First-principles data

La2CrAl3 (space group P63/mmc), (10-10) surface, 9.9 Å film by r2SCAN => electronic density of states near the Fermi level (within about 0.2 eV) 0.565 states/eV per atom, near-EF spin polarization 16.19 %, largest local spin magnetic moment μ_spin 3.695 μ_B
rhombohedral CaAuBi (space group R3̄m), neutral calcium on the gold site (Ca_Au), 24-atom cell, μi = μi(pure element) by BLYP (remark: doubtful: it includes the strain energy of another functional's geometry) => formation energy E_f 0.08 eV
Mg14ZrAl (space group Amm2), Ag substituting for Mg (site 5 of 7), 1 in 28 by PBEsol => substitutional energy -0.39 eV
cubic MnCo₂Ge (space group Fm3̄m), niobium on the manganese site (Nb_Mn), 1-in-8 replacement by r2SCAN => lattice constant a 5.723 Å, average distance from the dopant site to its 8 nearest neighbors 2.489 Å, per-atom volume change ΔV/V0 2.019 %
tetragonal BaPd₂SnSb (space group P4/nmm), (100) surface plane, 9.3 Å thick by r2SCAN+SOC => E_vac − EF 3.81 eV
orthorhombic ScNi₄Ga (space group Cmmm), neutral scandium vacancy (V_Sc), 36 atoms per supercell by optPBE-vdW => electronic density of states near the Fermi level (within about 0.4 eV) 0.781 states/eV per atom
orthorhombic Ag₄Al₃ (space group Immm), (100) surface plane, 4.6 Å thick by v2-sregTM => E_vac − EF 4.41 eV
tetragonal Ag₈In (space group I4/mmm), (001) surface plane, 4.1 Å thick by HSEsol (remark: doubtful: the k-mesh, or the interpolation on it, may be too coarse) => E_vac − EF 4.38 eV
Sr₂NiO₃Cl, (100)-oriented slab, ≈8 Å thick, Ni → V substitution at the outermost Ni sites by LDA => magnetization M 0.21 μB/atom
MgYCu2 (space group Fm-3m), (110) surface, 7.0 Å film by MGGAC (remark: doubtful) => electronic density of states near the Fermi level (within about 0.2 eV) 0.576 states/eV per atom
trigonal CaMn₂Sb₂ (space group P3̄m1), (112̄0) surface plane, 4.2 Å thick by LDA (remark: not the ground state) => E_vac − EF 4.04 eV
Zn3SSe2 (space group I-4m2), (100) surface, 5.9 Å film by PBEsol => electron affinity χ 3.73 eV
monoclinic Sc₄GeAsTe₂ (space group P2/m), neutral scandium vacancy (V_Sc) (next to 2 As, 1 Ge and 3 Te), 32-atom cell, μi = μi(pure element) by r2SCAN => formation energy E_f 2.74 eV
orthorhombic NbTaW₇ (space group Fmm2) by SCAN+rVV10 (remark: doubtful: it includes the strain energy of another functional's geometry) => enthalpy of mixing ΔH_mix from the I4/mmm end members NbW₈ and NbTa₈ -34.78 meV atom⁻¹
cubic WAl₁₂ (space group Im3̄) by rev-vdW-DF2 => electronic density of states near the Fermi level (within about 0.4 eV) 0.326 states/eV per atom
Ca3Mg2Al (space group Cmmm), neutral Ca vacancy (next to 3 Al, 6 Ca and 5 Mg), 36-atom cell by r2SCAN => electronic density of states near the Fermi level (within about 0.4 eV) 0.673 states/eV per atom
Cs3IrO4 (space group I4/mmm), Pt substituting for Ir, 1 in 4 by r2SCAN => lattice constant a 6.833 Å, lattice constant c 7.852 Å, average distance from the dopant site to its 4 nearest neighbors 1.885 Å, per-atom volume change ΔV/V0 0.135 %
orthorhombic Ti₄Al (space group Imma) by r2SCAN+D3(BJ) => atomic volume 16.2 A^3/atom
cubic Ti₄Co₇Ge₆ (space group Im3̄m), neutral germanium vacancy (V_Ge), 34 atoms per supercell by PBEsol => electronic density of states near the Fermi level (within about 0.4 eV) 0.689 states/eV per atom
tetragonal WRhPt₁₄ (space group P4/mmm), neutral platinum vacancy (V_Pt) (site 1 of 5), 32 atoms per supercell by rMS-RPBEl => electronic density of states near the Fermi level (within about 0.4 eV) 1.228 states/eV per atom
ilmenite-type LiNbO3 (space group R-3), Gd substituting for Nb, 1 in 8 by SOGGA (remark: doubtful: it includes the strain energy of another functional's geometry) => substitutional energy 3.06 eV
RbMgAgTe2 (space group I-4m2), (100) surface, 6.7 Å film by PBEsol => γ_surf 0.47 J m-2
KIrS2 (space group R-3m), neutral S interstitial, 28-atom cell, from the pure elements by r2SCAN => formation energy E_f 1.91 eV
rhombohedral Ag₃Cu₄ (space group R3̄m) by optB88-vdW => electronic density of states near the Fermi level (within about 0.4 eV) 0.282 states/eV per atom